Simulation summary

crystal	symmetry	theory	magnetization M [μ_B/atom]
Mn₄La₂Mg₁₇	Cm	PBE	0.30